{"compound": "Zr₂AlN(101̄1)", "space_group": "P6₃/mmc, no. 194", "method": "r²SCAN+rVV10", "work function φ [eV]": 3.94}
{"compound": "Zr₃Ti₂Ga₃(112̄2)", "space_group": "P6₃/mcm, no. 193", "method": "r²SCAN+rVV10", "work function φ [eV]": 3.87}
{"compound": "Nb8Rh", "space_group": "R-3", "system": "(2-1-13) surface", "method": "DFT-r2SCAN", "work function φ [eV]": 4.43}
{"compound": "CoNi₈(301)", "space_group": "I4/mmm, no. 139", "method": "r²SCAN+rVV10", "work function φ [eV]": 5.04}
{"compound": "Ta₅Mo₄Co(001)", "space_group": "P4/mmm, no. 123", "method": "DFT-r2SCAN", "work function φ [eV]": 4.33}
{"compound": "Ta₃Re(210)", "space_group": "Fm3̄m, no. 225", "method": "DFT-r2SCAN", "work function φ [eV]": 4.15}
{"compound": "Ta₈Rh(31̄2̄1)", "space_group": "R3̄, no. 148", "method": "DFT-r2SCAN", "work function φ [eV]": 3.79}
{"compound": "cubic perovskite BaMoO₃(221)", "space_group": "Pm3̄m, no. 221", "method": "DFT-PBEsol", "work function φ [eV]": 3.23}
{"compound": "Ba₂ReN₃(100)", "space_group": "Cmce, no. 64", "method": "DFT-r2SCAN", "work function φ [eV]": 1.66}
{"compound": "Y₃Pd₄(415̄0)", "space_group": "R3̄, no. 148", "method": "DFT-r2SCAN", "work function φ [eV]": 3.36}
{"compound": "Sc₃Te₂Se₂(001)", "space_group": "C2/m, no. 12", "method": "DFT-r2SCAN", "work function φ [eV]": 4.33}
{"compound": "Ti₅In₂C₃(011̄2)", "space_group": "R3̄m, no. 166", "method": "DFT-r2SCAN", "work function φ [eV]": 3.99}